* L21 VNi2Al, point defect Cu(Ni), 1 out of 16: r2SCAN+rVV10 substitution energy 0.59 eV
* InGa3Al2N6 in P31m, point defect O(N) (next to 1 Al and 3 Ga), 1 out of 18: DFT (PBEsol) substitution energy -0.93 eV
* KHBr2 in I4/mcm, point defect Se(Br), 1 out of 16: optB86b-vdW (remark: doubtful: it includes the strain energy of another functional's geometry) substitution energy 2.63 eV
* LaAl3Ge2 in P6_3/mmc, point defect Cd(Al) (7-fold site), 1 out of 18: r2SCAN meta-GGA substitution energy 0.41 eV
* LiO in P42/mnm, Mg substituting for Li, 1 in 16: DFT (PBEsol) substitution energy -0.88 eV
* Ba2Mg3Zn in R-3m, Cu substituting for Mg, 1 in 12: r2SCAN meta-GGA substitution energy 0.50 eV
* AgGaTe2 in I-42d, In substituting for Ag, 1 in 8: DFT (PBEsol) substitution energy 1.09 eV
* ZrTiSe3Te in P3m1, Ga substituting for Ti, 1 in 4: HSE06+D3(BJ) substitution energy 2.72 eV